Computed values

PBEsol run on Ru2CaSb2 (#139) finished: compression modulus = 103 GPa
MACE-MPA-0 (machine-learned potential) run on RuSc2PbO6 (#146) finished: compression modulus = 125 GPa
PBEsol run on Zn4MgS4Se (#160) finished: compression modulus = 70 GPa
HSE03+SOC run on BaZnGa2Al (I-4m2) finished: compression modulus = 52 GPa